Simulation summary

We ran r²SCAN ΔSCF on r²SCAN+rVV10 geometries on a surface Ga atom (bonded to 4 O, and to N of the adsorbate; 0.7 Å below the adsorbate-free surface's top heavy atom) beside intact adsorbed HfCp(NMe2)3 on amorphous InGaZnO4 with 6.9 OH per nm² (coverage 0.86 per nm²) (remark: its lab check passed, but had no case like this; one small patch, and a learned potential made the glass; the surface is metastable, as it has a lower form) and found that its ΔEB(Ga 2p3/2) relative to the substrate line is 0.05 eV, its Ga 2p3/2 initial-state shift vs. the substrate line is -0.16 eV and its final-state contribution to the Ga 2p3/2 core-level shift relative to the substrate peak is 0.21 eV.
When AlHF2* dissociation to AlF2* + H* at the (111) surface of iridium is calculated with optB88-vdW//rev-vdW-DF2 (remark: the same calculation in rev-vdW-DF2 missed its lab check; a bond is so stretched that an adsorbate may be little more than its pieces; no saddle was found on the path), the top of the proposed energy profile, referenced to the adsorbed reactant is 0.23 eV.